Simulation summary

| formula | space group | method | volume [Å³/atom] |
|---|---|---|---|
| rhombohedral FeNbO6Ra2 | R-3m | DFT-r2SCAN | 14.1 |